{"compound": "SiO2 on Si(001) (model 2)", "system": "Si atom (bonded to 1 H at 1.49 Å, 1 O at 1.64 Å and 2 Si at 2.32 to 2.47 Å; bonded to the added H; 1.5 Å into the Si from the interface) at interstitial H (charge 0; spin moment 1 μB; 1.9 Å into the Si from the interface) in a stack", "method": "r2SCAN ΔSCF on HSE06 geometries", "remark": "atoms' shifts narrowly missed their lab check; one small model of the interface; the mean of any spin-split line; the frozen core made Si's shifts 12% too large in test molecules", "XPS binding-energy shift of Si 2p from the same atom's defect-free value [eV]": -0.18}
{"compound": "c-Si", "system": "complex formed by substitutional germanium and substitutional selenium (Ge_Si–Se_Si), charge 0, atom: Si with 3 Si at 2.33 to 2.34 Å and 1 Se at 2.49 Å, 2.5 Å from the defect", "method": "r2SCAN ΔSCF", "remark": "such values missed their lab check; one k-point can split like atoms by about 0.3 eV; the frozen core may make Si's shifts 10 to 20% too large", "Si 2p core-level shift relative to the perfect crystal [eV]": 0.24, "initial-state Si 2p binding-energy shift with respect to the pristine crystal [eV]": 0.65, "final-state term of the Si 2p CLS (referenced to the defect-free bulk) [eV]": -0.41}
{"compound": "SiO2-covered 4H-SiC(11-20)", "system": "Si atom (bonded to 4 C at 1.83 to 1.88 Å; 2.6 Å from the defect's centre; 5.1 Å into the 4H-SiC from the interface) at interstitial C (charge +1; spin moment 1 μB; 7.3 Å into the 4H-SiC from the interface) in a stack", "method": "PBEsol ΔSCF on HSE06 geometries", "remark": "atoms' shifts narrowly missed their lab check; one small model of the interface; the mean of any spin-split line; the frozen core made Si's shifts 12% too large in test molecules", "ΔE_B(Si 2p) relative to the mean E_B inside the 4H-SiC without the defect [eV]": 0.37}